Al2TeSe2 (I41md), at 300 K by r2SCAN+rVV10 => lattice thermal conductivity (a) 3.6 W/(m K), lattice thermal conductivity (b) 3.6 W/(m K), lattice thermal conductivity (c) 3.9 W/(m K)
tetragonal YRu₄B₄ (No. 142) by PBEsol => plasma energy 2.3 eV, root mean square Fermi speed 0.16 ×10⁶ m/s, coupling weighted logarithmic mean phonon energy 24 meV, coupling weighted root mean square phonon energy 36 meV, lambda times mean square phonon energy 880 meV², phonon energy below which half of lambda lies 22 meV
C6H4AgN5 (P-1), holes by r2SCAN + SOC (remark: The holes are so heavy that they may hop rather than move in bands, which the calculation assumes) => highest power factor over relaxation time (300 K) 9.2 ×10¹⁰ W/(m K² s), highest power factor over relaxation time (600 K) 9.7 ×10¹⁰ W/(m K² s), highest power factor over relaxation time (900 K) 7.9 ×10¹⁰ W/(m K² s)
tetragonal AuInTe₂ (No. 121) by r²SCAN => powder d 53.4 pm/V, largest d with pump and harmonic polarised alike 73.0 pm/V, Miller ratio 0.122 pm/V